Simulation summary

A Na substitutional on Sr in orthorhombic SrY₂O₄ (strontium yttrium oxide) [Cmcm] (25% Na-doped) was studied in PBEsol, where its net spin moment of the cell equals 0.998 μB and its largest spin moment on one atom equals 0.111 μB.